Computed values

| Compound | Case | Method | Remark | Ground-state Bader charge of O [e] |
|---|---|---|---|---|
| amorphous Si$_3$N$_4$ (NH$_2$: 4.3 nm⁻², NH: 4.3 nm⁻²) | O atom (bonded to N and Si of the surface) of adsorbed atomic O, coverage 0.86 per nm² | r2SCAN on r2SCAN+rVV10 geometries | one small patch, and a learned potential made the glass; the surface is metastable, as it has a lower form; a bond of the surface opens | -1.04 |